Calculated properties

At the MVS level, Cr2 V1 W1 (110) in Fm3̄m, cubic (film thickness 6.2 Å) shows a density of states within about 0.2 eV of the Fermi level of 1.147 states/eV per atom.
At the HSE level, Hf5 Ni1 Ru4 in P4/mmm, tetragonal (remark: doubtful: it includes the strain energy of another functional's geometry) shows a formation energy of -0.86 eV per atom.
According to HSE, neutral H at an interstitial site in Pd3 Pt1 in I4/mmm, tetragonal (32-atom supercell, Pd-rich conditions) (remark: doubtful: it includes the strain energy of another functional's geometry) has a formation energy of -0.19 eV.
At the HSE level, a (110) surface slab of Cs2 H6 Na1 Sc1 (thickness ≈ 9 Å, F substituted for the outermost H) shows an ionization energy of 5.95 eV.